crystal & symmetry & case & theory & remark & result & measured \\
\hline
Ga$_2$PSb & #160 & +2.4% biaxial strain in the (0001) plane & DFT-HSE06 & - & atomic volume 25.4 Å³ per atom & - \\
ScNiCoIn & #216 & on the lattice of ScIrCoIn & GAM & - & lowest zone-center optical phonon frequency (negative if imaginary) 165.0 1/cm & - \\
MgSc$_2$HfO$_6$ & #148 & - & DFT-HSE06 & - & calculated minimum direct band gap 6.543 eV & - \\
Ga$_2$Al$_5$As$_7$ & #160 & - & DFT-PBEsol & - & calculated energy band gap 1.14 eV & - \\
RhNiSi2 & P4mm & - & DFT-PBEsol & - & heat of formation -0.67 eV per atom & - \\
ferroelectric lithium niobate & #161 & - & G0W0+BSE & - & lowest direct exciton binding energy 0.715 eV; lowest bright exciton energy 5.090 eV; n(589 nm) with excitonic effects 2.292 & refractive index 2.286 (single crystal, n0) \\
AgHg$_2$InSe$_2$S$_2$ & #8 & - & GAM & - & atomic volume 29.6 Å³ per atom & - \\
ScGaAl$_2$N$_4$ & #10 & - & DFT-HSE06 & - & calculated minimum direct band gap 3.136 eV; harmonic average of the effective mass of holes over crystal directions 0.553 m_e & - \\
copper germanium telluride & #44 & - & HISS & - & atomic volume 26.7 Å³ per atom & - \\
Mg6Ga2N & Fm-3m & - & DFT-r2SCAN & - & atomic volume 17.5 Å³ per atom & - \\
Pb$_2$CdSnTe$_4$ & #160 & - & DFT-HSE06 & - & calculated minimum direct band gap 0.874 eV & - \\
In4GaAl3P8 & I-4m2 & - & TASK & - & harmonic average of the effective mass of holes over crystal directions 0.295 m_e & - \\
RuPt$_2$ & #139 & - & RPA@r2SCAN & - & heat of formation 0.10 eV per atom & - \\
Hf$_6$NiGe$_2$ & #189 & - & DFT-PBEsol & - & lowest zone-center optical phonon frequency (negative if imaginary) 98.76 1/cm & - \\
MoV$_2$ & #227 & - & DFT-r2SCAN & - & near-Fermi-level density of states (DOS, window half-width ≈ 0.2 eV) 0.558 states/eV per atom; G$_H$ 80.72 GPa; aggregate Young's modulus Y (VRH) 216.5 GPa; elastic stiffness constant C$_{11}$ 340.6 GPa; elastic stiffness constant C$_{12}$ 170.3 GPa; elastic stiffness constant C$_{44}$ 77.90 GPa & - \\
RuGa$_2$ & #70 & -1% biaxial strain in the (100) plane & DFT-HSE06 & - & calculated minimum direct band gap 1.554 eV; E(ε) − E(0) 3.525 meV per atom; mean in-plane normal stress in the tension-positive convention -4.117 GPa & - \\
Ba2MgF6 & I4/mmm & +0.75% biaxial strain in the (001) plane & DFT-HSE06 & - & calculated energy band gap 9.11 eV & - \\
Mo$_3$S$_3$Se$_2$Te & #8 & +1.5% biaxial strain in the (001) plane & r2SCAN+D3(BJ) & - & calculated energy band gap 0.74 eV & - \\
Zn$_4$SSe$_2$Te & #115 & - & DFT-HSE06 & - & electron effective mass 0.14 m_e & - \\
SnGeSi6 & Amm2 & - & DFT-r2SCAN & - & lattice parameter a 3.958 Å; cell parameter along the b axis 7.931 Å; c lattice constant 11.24 Å; density ρ 3.388 g cm⁻³; average nearest-neighbor distance ⟨d$_{NN}$⟩ 2.394 Å & - \\
Y$_6$InAgZn$_4$ & #139 & - & PET-MAD-S 1.6 (machine-learned potential) & - & heat of formation -0.44 eV per atom & - \\
Pb3S2Se & C2/c & -1.6% biaxial strain in the (001) plane & DFT-PBEsol & - & lowest zone-center optical phonon frequency (negative if imaginary) 42.77 1/cm & - \\
Ga$_5$PSb$_4$ & #82 & - & DFT-r2SCAN & - & electron effective mass 0.04 m_e & - \\
YCuGa$_5$ & #123 & - & vdW-DF-C09 & - & atomic volume 17.9 Å³ per atom & - \\
tantalum monosulfide & #8 & - & r2SCAN+rVV10 & - & near-Fermi-level density of states (DOS, window half-width ≈ 0.2 eV) 0.170 states/eV per atom; average electron speed at the Fermi level 2.860 10⁵ m/s & - \\
L12 MnNi3 & Pm-3m & - & r2SCAN+rVV10 & - & total magnetic moment per atom 1.38 μB/atom & saturation moment per atom 1.02 μB (atomically ordered) \\
Ag$_2$ZnSiSTe$_3$ & #8 & - & DFT-HSE06 & - & density ρ 5.435 g cm⁻³; average nearest-neighbor distance ⟨d$_{NN}$⟩ 2.434 Å; lattice parameter a 8.232 Å; cell parameter along the b axis 8.457 Å; c lattice constant 7.529 Å; interaxial angle β in the conventional cell 122.4 ° & - \\
Y$_4$S & #166 & - & DFT-PBEsol & - & heat of formation -0.81 eV per atom & - \\
Sc$_2$PdAu$_3$ & #99 & - & DFT-PBEsol & - & heat of formation -0.85 eV per atom & - \\
KRbAl$_2$Si$_2$ & #99 & - & MACE-MPA-0 (machine-learned potential) & - & compression modulus 17 GPa & - \\
Mo$_3$Co & #223 & on the lattice of Mo3Al & DFT-HSE06 & doubtful; without LO-TO splitting & highest Γ-point phonon frequency 246 1/cm & - \\
Mn$_2$Co$_3$Al & #65 & - & HISS & doubtful: the cell isn't fully relaxed & atomic volume 14.4 Å³ per atom & - \\